tetragonal AuNi₂Fe (I4/mmm, no. 139) by DFT-r2SCAN -> magnitude of the Fe spin magnetic moment with spin-orbit coupling 3.25 μ_B, magnitude of the Ni spin magnetic moment with spin-orbit coupling 0.68 μ_B, total spin moment M_spin with spin–orbit coupling (SOC) 4.41 μB per formula unit
hexagonal In₃PtRhTi₃ (P6̄, no. 174) by DFT-r2SCAN -> total magnetic moment per atom 0.0 Bohr magnetons per atom